First-principles data

[WC] MnFeGe2 (space group P4/mmm, no. 123): computed electronic band gap = 0.0 eV